| Crystal | System | Functional | Remark | Transition-state energy relative to the separated reactants [eV] | Activation barrier from the adsorbed state [eV] |
|---|---|---|---|---|---|
| a-SiO₂ with a surface OH coverage of 4.1 per nm² | reaction [C2H3O2]* + AlMe3 → Me* + [C2H3O2]AlMe2 (AlMe3 = trimethylaluminium) at a full inhibitor layer of acetic acid (bound by AcOH + OH* → C2H3O2* + H2O; 3.4 per nm²), less one molecule per cell,, 1.45 nm² cell | optB88-vdW//r2SCAN+rVV10 | not checked against measurements; from a constrained structure, not a true saddle; one patch of a glass that a learned potential made; the slab has a lower form | -0.06 | 1.08 |